DFT results

We ran DD-r2SCAN on Ti on Al's site next to Zr on Al's site in wurtzite AlN in P63mc (in its lowest form at each charge) (remark: not checked against measurements) and found that its relaxation volume (charge state +1, electron reservoir at the VBM) is 12.7 Å3, its relaxation volume at charge +1, Fermi level at the bottom of the conduction band is 19.7 Å3, its change in formation energy per unit tensile biaxial strain in the (001) plane for charge state +1 with the Fermi level at the valence band maximum is -305 meV/%, its lowest slope of formation energy vs. tensile strain among defect orientations, uniaxial stress along [100], charge +1, Fermi level at the valence band maximum is -123 meV/% and its maximum strain derivative of the defect formation energy over orientations, uniaxial tension along [100], charge state +1, Fermi level at the VBM is -101 meV/%.

When a substitutional Mg dopant complexed with a substitutional O dopant (Mg_C–O_C) in cubic diamond (C) (in its lowest form at each charge) is calculated with DFT-r2SCAN, the relaxation volume (charge state -2, electron reservoir at the VBM) is 12.7 Å3, the relaxation volume at charge -2, Fermi level at the bottom of the conduction band is 11.0 Å3, the lower bound over defect orientations of the formation energy change per unit tensile biaxial strain in the (001) plane, charge -2, Fermi level at VBM is -765 meV/%, the largest (most positive) strain derivative of the formation energy among defect orientations, (001) biaxial tension, charge state -2, Fermi level at the valence band maximum is -379 meV/%, the lowest slope of formation energy vs. tensile strain among defect orientations, uniaxial stress along [110], charge -2, Fermi level at the valence band maximum is -461 meV/% and the maximum strain derivative of the defect formation energy over orientations, uniaxial tension along [110], charge state -2, Fermi level at the VBM is -148 meV/%.

When La on Hf's site next to Mg on Hf's site in HfO2 in Pca21 (in its lowest form at each charge) is calculated with DFT-HSE06 (remark: not checked against measurements), the relaxation volume (charge state -1, electron reservoir at the VBM) is 12.0 Å3, the relaxation volume at charge -1, Fermi level at the bottom of the conduction band is 10.6 Å3, the change in formation energy per unit tensile biaxial strain in the (001) plane for charge state -1 with the Fermi level at the valence band maximum is -168 meV/% and the formation energy change per unit tensile strain under [100] uniaxial stress, q = -1, EF at the valence band maximum is -47 meV/%.

When interstitial C at the C core of the basal 90° Shockley partial in SiC in P63mc (4H polytype, Burgers vector 1/3⟨1-100⟩, line along ⟨11-20⟩, glide plane (0001), core structure: glide set, with the single-period reconstruction, one defect per 12.3 Å of line) is calculated with DFT-r2SCAN, the bulk defect relaxation volume (q = 0) is 13.3 Å3.

We ran DFT-r2SCAN on an In-on-Ga substitution complexed with a vacant O site (In_Ga–Va_O) in beta-Ga₂O₃ (in its lowest form at each charge) (remark: the pair may not be bound; not checked against measurements) and found that its relaxation volume (charge state +2, electron reservoir at the VBM) is 11.7 Å3, its relaxation volume at charge +2, Fermi level at the bottom of the conduction band is 26.2 Å3, its change in formation energy per unit tensile biaxial strain in the (001) plane for charge state +2 with the Fermi level at the valence band maximum is -142 meV/% and its formation energy change per unit tensile strain under [100] uniaxial stress, q = +2, EF at the valence band maximum is 21 meV/%.

We ran HSEsol on a F-on-O substitution complexed with an In-on-Sn substitution (F_O–In_Sn) in rutile SnO₂ (in its lowest form at each charge) (remark: not checked against measurements) and found that its relaxation volume ΔV_rel of the 0 charge state is 4.3 Å3, its formation energy sensitivity to equibiaxial tensile strain in the (001) plane for the defect with charge 0, ∂E_form/∂ε is -62 meV/% and its strain derivative of the defect formation energy under uniaxial tension along [100], charge state 0 is -12 meV/%.

We ran DFT-r2SCAN on a S-on-N substitution complexed with a Zn-on-Ga substitution (S_N–Zn_Ga) in hexagonal GaN (in its lowest form at each charge) (remark: not checked against measurements) and found that its relaxation volume ΔV_rel of the 0 charge state is 13.1 Å3, its formation energy sensitivity to equibiaxial tensile strain in the (001) plane for the defect with charge 0, ∂E_form/∂ε is -234 meV/%, its lowest slope of formation energy vs. tensile strain among defect orientations, uniaxial stress along [100], charge 0 is -84 meV/% and its highest slope of formation energy vs. tensile strain among defect orientations, uniaxial stress along [100], charge 0 is -77 meV/%.

When a Ca-on-Y substitution complexed with a vacant O site (Ca_Y–Va_O) in cubic Y₂O₃ in Ia3̄ (in its lowest form at each charge) is calculated with DD-r2SCAN (remark: not checked against measurements), the relaxation volume (charge state +1, electron reservoir at the VBM) is 3.5 Å3, the relaxation volume at charge +1, Fermi level at the bottom of the conduction band is 8.1 Å3, the lower bound over defect orientations of the formation energy change per unit tensile biaxial strain in the (001) plane, charge +1, Fermi level at VBM is -50 meV/%, the largest (most positive) strain derivative of the formation energy among defect orientations, (001) biaxial tension, charge state +1, Fermi level at the valence band maximum is -17 meV/%, the lowest slope of formation energy vs. tensile strain among defect orientations, uniaxial stress along [110], charge +1, Fermi level at the valence band maximum is -29 meV/% and the maximum strain derivative of the defect formation energy over orientations, uniaxial tension along [110], charge state +1, Fermi level at the VBM is 1 meV/%.

We ran DFT-r2SCAN on Na on Zn's site next to interstitial H in zinc-blende ZnS in F-43m (in its lowest form at each charge) (remark: the pair may not be bound; not checked against measurements) and found that its relaxation volume (charge state -2, electron reservoir at the VBM) is 15.9 Å3, its relaxation volume at charge -2, Fermi level at the bottom of the conduction band is -2.9 Å3, its lower bound over defect orientations of the formation energy change per unit tensile biaxial strain in the (001) plane, charge -2, Fermi level at VBM is -63 meV/%, its largest (most positive) strain derivative of the formation energy among defect orientations, (001) biaxial tension, charge state -2, Fermi level at the valence band maximum is -62 meV/%, its lowest slope of formation energy vs. tensile strain among defect orientations, uniaxial stress along [110], charge -2, Fermi level at the valence band maximum is -40 meV/% and its maximum strain derivative of the defect formation energy over orientations, uniaxial tension along [110], charge state -2, Fermi level at the VBM is -25 meV/%.

When interstitial Cl (Clᵢ) in Ti₅Si₃ in P6₃/mcm (most stable site, Cl next to 6 Ti) is calculated with DFT-r2SCAN (remark: rough, from a coarse k-mesh), the trace of the relaxation volume tensor is 9.9 Å3.

We ran DD-r2SCAN on an Al-on-Si substitution complexed with a Ga-on-Si substitution (Al_Si–Ga_Si) in alpha-quartz SiO₂ in P3₂21 (in its lowest form at each charge) (remark: not checked against measurements) and found that its relaxation volume (charge state -1, electron reservoir at the VBM) is 18.7 Å3 and its relaxation volume at charge -1, Fermi level at the bottom of the conduction band is -1.9 Å3.

When a Ca-on-La substitution complexed with a vacant O site (Ca_La–Va_O) in rhombohedral AlLaO₃ (in its lowest form at each charge) is calculated with DFT-r2SCAN (remark: rough, as the host's stress is far from linear; not checked against measurements), the relaxation volume ΔV_rel of the 0 charge state is -3.3 Å3.

We ran DD-r2SCAN on a Li-on-Zn substitution complexed with a Li-on-Zn substitution (Li_Zn–Li_Zn) in B4 ZnO (in its lowest form at each charge) (remark: not checked against measurements) and found that its relaxation volume ΔV_rel of the 0 charge state is 2.0 Å3, its formation energy sensitivity to equibiaxial tensile strain in the (001) plane for the defect with charge 0, ∂E_form/∂ε is -11 meV/%, its lowest slope of formation energy vs. tensile strain among defect orientations, uniaxial stress along [100], charge 0 is -33 meV/% and its highest slope of formation energy vs. tensile strain among defect orientations, uniaxial stress along [100], charge 0 is 42 meV/%.

When interstitial Br in TaN in P-6m2 (most stable site, Br takes a site of N and pushes that atom out, Br next to 6 N and 6 Ta, host N displaced off the lattice sites) is calculated with DFT-r2SCAN (remark: rough, from a coarse k-mesh), the trace of the relaxation volume tensor is 24.4 Å3.

We ran DFT-HSE06 on a Ga interstitial (Gaᵢ) in zinc blende GaAs (in its lowest form at each charge) and found that its relaxation volume (charge state +1, electron reservoir at the VBM) is 21.0 Å3, its relaxation volume at charge +1, Fermi level at the bottom of the conduction band is 39.8 Å3, its change in formation energy per unit tensile biaxial strain in the (001) plane for charge state +1 with the Fermi level at the valence band maximum is -109 meV/% and its formation energy change per unit tensile strain under [110] uniaxial stress, q = +1, EF at the valence band maximum is -53 meV/%.

We ran DFT-HSE06 on a Ta-on-Zr substitution complexed with a vacant O site (Ta_Zr–Va_O) in monoclinic ZrO₂ in P2₁/c (in its lowest form at each charge) (remark: not checked against measurements) and found that its relaxation volume (charge state +1, electron reservoir at the VBM) is -4.5 Å3, its relaxation volume at charge +1, Fermi level at the bottom of the conduction band is -5.1 Å3, its change in formation energy per unit tensile biaxial strain in the (001) plane for charge state +1 with the Fermi level at the valence band maximum is 99 meV/% and its formation energy change per unit tensile strain under [100] uniaxial stress, q = +1, EF at the valence band maximum is 49 meV/%.

When a Fe-on-Hf substitution (Fe_Hf) in hafnon (HfSiO₄) (in its lowest form at each charge) is calculated with DD-r2SCAN (remark: not checked against measurements), the relaxation volume (charge state -1, electron reservoir at the VBM) is -2.9 Å3 and the relaxation volume at charge -1, Fermi level at the bottom of the conduction band is -6.8 Å3.

When a Mg-on-B substitution complexed with a Mg-on-B substitution (Mg_B–Mg_B) in c-BN (in its lowest form at each charge) is calculated with DFT-r2SCAN (remark: the pair may not be bound; not checked against measurements), the relaxation volume (charge state -2, electron reservoir at the VBM) is 21.1 Å3, the relaxation volume at charge -2, Fermi level at the bottom of the conduction band is 20.0 Å3, the lower bound over defect orientations of the formation energy change per unit tensile biaxial strain in the (001) plane, charge -2, Fermi level at VBM is -842 meV/%, the largest (most positive) strain derivative of the formation energy among defect orientations, (001) biaxial tension, charge state -2, Fermi level at the valence band maximum is -745 meV/%, the lowest slope of formation energy vs. tensile strain among defect orientations, uniaxial stress along [110], charge -2, Fermi level at the valence band maximum is -426 meV/% and the maximum strain derivative of the defect formation energy over orientations, uniaxial tension along [110], charge state -2, Fermi level at the VBM is -324 meV/%.

We ran DFT-HSE06 on a P antisite on the In site complexed with a Si-on-In substitution (P_In–Si_In) in ZB InP (in its lowest form at each charge) and found that its relaxation volume (charge state +1, electron reservoir at the VBM) is -25.4 Å3, its relaxation volume at charge +1, Fermi level at the bottom of the conduction band is -11.2 Å3, its lower bound over defect orientations of the formation energy change per unit tensile biaxial strain in the (001) plane, charge +1, Fermi level at VBM is 20 meV/%, its largest (most positive) strain derivative of the formation energy among defect orientations, (001) biaxial tension, charge state +1, Fermi level at the valence band maximum is 143 meV/%, its lowest slope of formation energy vs. tensile strain among defect orientations, uniaxial stress along [110], charge +1, Fermi level at the valence band maximum is -80 meV/% and its maximum strain derivative of the defect formation energy over orientations, uniaxial tension along [110], charge state +1, Fermi level at the VBM is 109 meV/%.

When interstitial F (Fᵢ) in rock salt TaC (in the lowest form on its migration path) is calculated with RPBE (remark: not checked against measurements), the trace of the relaxation volume tensor is 14.1 Å3.

We ran DFT-HSE06 on a N-on-O substitution complexed with a N-on-O substitution (N_O–N_O) in zircon-type ZrSiO₄ (in its lowest form at each charge) (remark: not checked against measurements) and found that its relaxation volume ΔV_rel of the 0 charge state is 1.9 Å3, its formation energy sensitivity to equibiaxial tensile strain in the (001) plane for the defect with charge 0, ∂E_form/∂ε is 28 meV/%, its lowest slope of formation energy vs. tensile strain among defect orientations, uniaxial stress along [100], charge 0 is -13 meV/% and its highest slope of formation energy vs. tensile strain among defect orientations, uniaxial stress along [100], charge 0 is 39 meV/%.

When a Mg-on-Si substitution complexed with a Si antisite on the N site (Mg_Si–Si_N) in β-Si₃N₄ in P6₃/m (in its lowest form at each charge) is calculated with DD-r2SCAN (remark: not checked against measurements), the relaxation volume ΔV_rel of the 0 charge state is 6.9 Å3.

We ran DD-r2SCAN on a Ga-vacancy complex (Ga_Ge–Va_Ge) in α-Ge (in its lowest form at each charge) and found that its relaxation volume ΔV_rel of the 0 charge state is -11.6 Å3, its biaxial strain coefficient of the defect formation energy ((001) plane, tensile positive), lowest value over all orientations, charge state 0 is 50 meV/%, its biaxial strain coefficient of the defect formation energy ((001) plane, tensile positive), highest value over all orientations, charge state 0 is 108 meV/%, its lowest slope of formation energy vs. tensile strain among defect orientations, uniaxial stress along [110], charge 0 is 12 meV/% and its highest slope of formation energy vs. tensile strain among defect orientations, uniaxial stress along [110], charge 0 is 86 meV/%.

We ran r2SCAN (VASP) on O on Se's site at the I2 stacking fault on (0001) in CdSe in P63mc (charge 0) and found that its relaxation volume far from the fault is -33.1 Å3.